formula & symmetry & method & result \\
\hline
Sr2HgIrO6 & R-3 & r2SCAN meta-GGA & hole effective mass in the ab plane 3.1 m_e; hole effective mass along [001] 2.7 m_e \\
BiGa(SeO3)3 & P212121 & r2SCAN meta-GGA & m_h* along a 5.3 m_e; hole effective mass along [001] 7.7 m_e; hole effective mass along the b axis 7.9 m_e \\
Cu3MgV4O14 & P1 & r2SCAN meta-GGA & m* of holes at 4° from the a-axis 14 m_e; m_h* (3° from b*) 21 m_e; hole eff. mass (17° from ab-plane normal) 27 m_e \\
Rb2GeSe3 & C2/m & r2SCAN+rVV10 & hole effective mass along the b axis 1.2 m_e; hole eff. mass (2° from ab-plane normal) 2.0 m_e; m* of holes at 2° from the a-axis 4.7 m_e \\
Nd2CoPtO6 & P21/c & r2SCAN+U & hole eff. mass (18° from ab-plane normal) 1.4 m_e; hole effective mass along the b axis 2.7 m_e; m* of holes at 18° from the a-axis 3.2 m_e \\
Pb2FePuO8 & Cmmm & r2SCAN meta-GGA & hole effective mass along [001] 2.4 m_e; hole effective mass along the b axis 3.6 m_e; m_h* along a 4.3 m_e \\
C7H4N4O3Zn & P21/c & r2SCAN+rVV10 & effective mass of holes at 13° to the bc-plane normal 7.2 m_e; hole effective mass along the b axis 13 m_e; hole mass 13° off the c-axis 17 m_e \\
KAcTeSe & R3m & r2SCAN+rVV10 & hole effective mass in the ab plane 0.83 m_e; hole effective mass along [001] 3.2 m_e \\
AgAlSiO4 & I-4 & r2SCAN meta-GGA & hole effective mass in the ab plane 4.9 m_e; hole effective mass along [001] 13 m_e \\
RbYSnCl6 & P312 & r2SCAN+rVV10 & hole effective mass in the ab plane 6.9 m_e; hole effective mass along [001] 8.8 m_e \\
Na2BeSnAs2 & P3m1 & r2SCAN meta-GGA & hole effective mass in the ab plane 0.32 m_e \\
ordered Sn0.5Ge0.5Se2 & P-42c & r2SCAN+rVV10 & hole effective mass in the ab plane 1.8 m_e; hole effective mass along [001] 0.73 m_e \\
Rb4AuHCl2 & P2/m & r2SCAN+rVV10 & hole effective mass along the b axis 4.1 m_e; hole mass 10° off the c-axis 30 m_e \\
RhSi3As2 & P1 & r2SCAN meta-GGA & effective mass of holes at an angle of 22° to [111] 0.36 m_e; effective mass of holes at an angle of 10° to [10−1] 0.56 m_e; effective hole mass along a direction 18 degrees from the crystallographic b axis 0.84 m_e \\
RbCdMoF6 & Imma & r2SCAN+U & hole effective mass along [001] 41 m_e \\
K4EuP2S8 & Ibam & r2SCAN+rVV10 & hole effective mass along [001] 38 m_e \\
K3Na3VCl8 & R-3m & r2SCAN+U+rVV10 & hole effective mass in the ab plane 31 m_e; hole effective mass along [001] 36 m_e \\
Mg14ZnCoO16 & P4/mmm & r2SCAN+U & hole effective mass along [001] 4.5 m_e \\
Ti(HAsO4)2·H2O & P21/c & r2SCAN+rVV10 & hole effective mass along the b axis 10 m_e; effective mass of holes at 2° to the bc-plane normal 17 m_e; hole mass 2° off the c-axis 49 m_e \\
Cu5Co19O32 & Cm & r2SCAN+U & hole effective mass along the b axis 8.1 m_e; m_h* along a 22 m_e \\
Bi2GeO5 & Cm & r2SCAN meta-GGA & hole effective mass along the b axis 1.9 m_e; m* of holes at 7° from the a-axis 2.4 m_e; hole eff. mass (7° from ab-plane normal) 7.0 m_e \\
Fe2V2O7 & C2/m & r2SCAN+U & hole effective mass along the b axis 4.3 m_e; m_h* along a 6.3 m_e \\
C8H8CuN10O4 & P21/c & r2SCAN+rVV10 & hole effective mass along [001] 5.1 m_e \\
paulmooreite (Pb2As2O5) & - & r2SCAN meta-GGA & m* of holes at 3° from the a-axis 1.7 m_e; hole effective mass along the b axis 2.6 m_e; hole eff. mass (3° from ab-plane normal) 24 m_e \\
K3CaMn2Cl9 & P-3m1 & r2SCAN+U+rVV10 & hole effective mass in the ab plane 4.9 m_e; hole effective mass along [001] 16 m_e \\
Ra2CuAmO6 & I4/mmm & r2SCAN meta-GGA & hole effective mass in the ab plane 5.9 m_e \\
Cs2TaBr5Cl & I4mm & r2SCAN+rVV10 & hole effective mass in the ab plane 16 m_e; hole effective mass along [001] 28 m_e \\
Rb2PmUTe4 & P2/m & r2SCAN+rVV10 & hole effective mass along the b axis 1.5 m_e; m* of holes at 4° from the a-axis 8.9 m_e \\
potassium tetrathioarsenate & Pnma & r2SCAN+rVV10 & hole effective mass along the b axis 1.7 m_e; hole effective mass along [001] 3.2 m_e; m_h* along a 3.7 m_e \\
PaP2O6F2 & P-3m1 & r2SCAN+rVV10 & hole effective mass along [001] 24 m_e \\
CsGdSeS & P63mc & r2SCAN+rVV10 & hole effective mass in the ab plane 0.78 m_e \\
Ce2H2I3Cl & P3m1 & r2SCAN+rVV10 & hole effective mass in the ab plane 47 m_e \\